* Pd(111) (clean surface), surface Pd atom (bonded to 9 Pd, and to 2 C of the adsorbate; 0.1 Å above the adsorbate-free surface's top heavy atom) beside intact adsorbed acetylacetone (enol), adsorbate coverage of 0.95 per nm²: PBEsol ΔSCF on r2SCAN+rVV10 geometries (remark: its lab check passed, but had no case like this) E_B(Pd 3d5/2) (E_F = 0, calibrated to one experimental line) 335.68 eV, Pd 3d5/2 chemical shift referenced to the substrate's own Pd 3d5/2 line 0.59 eV